DFT results

C4H20MnN2O10S2 (P-1) | r2SCAN+U+rVV10 | mean on-site interatomic force constant (IFC) for N: 887 N/m | mean on-site interatomic force constant (IFC) for H: 239 N/m | mean on-site interatomic force constant (IFC) for Mn: 140 N/m | mean on-site interatomic force constant (IFC) for C: 847 N/m | mean on-site interatomic force constant (IFC) for O: 374 N/m | mean on-site interatomic force constant (IFC) for S: 695 N/m